DFT results

Task: estimate the optB88-vdW//rev-vdW-DF2 result for SiH2F2_ads on molybdenum (110) (remark: the same calculation in rev-vdW-DF2 missed its lab check; some starts fell apart, so it may be short-lived).
Answer: adsorption energy E_ads (negative = bound) -1.97 eV and formation energy relative to HF(g), SiH4(g) and H2(g) -4.56 eV

Q: What does scalar-relativistic r2SCAN give for the Cu–Ga pair (neutral atoms, isolated) (classical trajectories on the repulsive branch of the lowest potential curve found, Ga impinging on stationary Cu, laboratory impact energy) (remark: not checked against measurements)?
A: The nuclear stopping cross section at 210 eV is 373 eV Å², the nuclear stopping cross section at 629 eV is 713 eV Å², the nuclear stopping cross section at 2097 eV is 1270 eV Å² and the nuclear stopping cross section at 6292 eV is 1930 eV Å².